Simulation summary

amorphous InGaZnO₄ with a low mass density of 5.53 g cm⁻³, O atom (bonded to 1 In, 1 Ga and 1 Zn; 3.14 Å from the defect) at interstitial H (charge +1; as a hydroxyl; nearest metals Zn at 2.4 Å, Ga at 2.5 Å, Ga at 2.5 Å, In at 2.6 Å and In at 3.0 Å) by LAK on r2SCAN geometries (remark: such values missed their lab check; a learned potential made the glass) -> ¹⁷O C_Q 5.41 MHz